Computed values

Task: estimate the HSE06 result for B substituting for Al (BAl) in wurtzite aluminum nitride (charge +1, spin 1/2, about Cs symmetry, nucleus: N with 3 Al at 1.88 to 1.90 Å, with the most spin).
Answer: smallest-magnitude principal value of the ¹⁴N hyperfine tensor -12.4 MHz, ¹⁴N A-tensor eigenvalue of intermediate magnitude -12.5 MHz, A(¹⁴N) principal value (largest in magnitude) 98.3 MHz and core-polarization contribution to the ¹⁴N isotropic hyperfine coupling constant -36.5 MHz

Task: estimate the HSE06 result for B on Si's site next to O on N's site in beta-Si3N4 [P63/m] (charge -1, spin 1/2, on the N site with 3 Si at a mean 1.74 Å, about C1 symmetry, nucleus: N with 3 Si at 1.71 to 1.74 Å, 2.86 Å from the atom with the most spin) (remark: this charge is never the stable one).
Answer: smallest-magnitude principal value of the ¹⁴N hyperfine tensor 17.6 MHz, ¹⁴N A-tensor eigenvalue of intermediate magnitude 17.6 MHz, A(¹⁴N) principal value (largest in magnitude) 20.8 MHz and core-polarization contribution to the ¹⁴N isotropic hyperfine coupling constant -0.49 MHz

Q: What does HSE06 give for the Al-N pair (Al_Ga–N_i) in wurtzite gallium nitride (charge +2, spin 1/2, about C1 symmetry, nucleus: N with 1 N at 1.18 Å and 1 Al at 1.91 Å, part of the defect and with the most spin)?
A: The smallest-magnitude principal value of the ¹⁴N hyperfine tensor is -10.4 MHz, the ¹⁴N A-tensor eigenvalue of intermediate magnitude is -12.9 MHz, the A(¹⁴N) principal value (largest in magnitude) is 78.9 MHz and the core-polarization contribution to the ¹⁴N isotropic hyperfine coupling constant is -30.5 MHz.